According to hybrid DFT (HSE06), the (11-20) surface of In3GaPAs3 in P3m1 (8.4 Å film) has a theoretical band gap E_g of 1.90 eV.